DFT results

Crystal; Space group; System; Theory; Remark; ¹⁷⁷Hf principal hyperfine coupling constant (smallest in magnitude) [MHz]; Intermediate-magnitude principal value of the ¹⁷⁷Hf hyperfine tensor [MHz]; ¹⁷⁷Hf principal hyperfine coupling constant (largest in magnitude) [MHz]
monoclinic hafnium(IV) oxide; P2_1/c; sulfur replacing oxygen paired with the hafnium vacancy, charge -1, spin 1/2, on the O site with 3 Hf at a mean 2.08 Å, about C1 symmetry, nucleus: Hf with 6 O at 1.96 to 2.24 Å and 1 S at 2.77 Å, 2.77 Å from the atom with the most spin; HSE06 hybrid DFT; "this charge is never the stable one; the isotropic part lacks core polarization"; 3.06; 3.92; 5.12
ordered Hf0.5Zr0.5O2; Pc; nitrogen replacing oxygen paired with tungsten replacing hafnium, polar orthorhombic phase, Hf and Zr in alternate (001) planes, charge -1, spin 1, on the O site with 2 Hf and 2 Zr at a mean 2.19 Å, about C1 symmetry, nucleus: Hf with 7 O at 2.05 to 2.27 Å, 3.53 Å from the atom with the most spin; HSE06 hybrid DFT; "hardly checked against measurements for such a metal; the isotropic part lacks core polarization"; 4.39; 4.54; 5.36